DFT results

crystal, space group, system, method, frequency of the lowest Γ-point optical mode (negative values denote imaginary frequencies) [cm⁻¹], isotropic average of the lattice thermal conductivity tensor at 300 K [W/m·K], Tr(κL)/3 at 300 K with zero isotopic mass variance [W/m·K]
orthorhombic ordered Mg0.75Zn0.25O, Cmmm, ε_biax = +2% in the (001) plane, DFT-PBEsol, 147.0, 13.39, 13.76